According to PBEsol, Si: the Si(001) surface with 1 Ga and 3 H added, structure 4d1b8b has an E − E_initial of -0.70 eV.